DFT results

| formula | case | method | remark | ΔE_seg (bulk Ru substitutional reference, negative = exothermic segregation) [eV] |
|---|---|---|---|---|
| Sn at the Ru(0001)/Ti(0001) coincidence interface | substituting for Ru 1.0 Å from the interface plane, one solute atom per 1.01 nm², matched at 16:13 surface cells, rotated by 13.9°, Ti strained by 2.2% and 2.2% | r²SCAN | not checked against measurements; an idealized interface, with no sites tried inside the Ti | -0.54 |
| argon impurity at the CSL Σ7 (21-30)[0001] symmetric tilt boundary in close-packed hexagonal ruthenium | substituting for Ru 0.6 Å from the boundary plane, one solute atom per 0.61 nm² | r²SCAN | this method missed its lab check | -1.98 |